Calculated properties

Within PBEsol, InGa5B2P8 [R3m] (-1.6% uniaxial strain along [0001]) is found to have an energy relative to the unstrained structure of 3.039 meV atom⁻¹ and a longitudinal stress in uniaxial tension (+) or compression (−) of -3.126 GPa. NbTi6Mo [P4/mmm] was studied in PBEsol, where its electronic DOS in a window of about ±0.2 eV centered on the Fermi energy equals 1.990 states/eV per atom.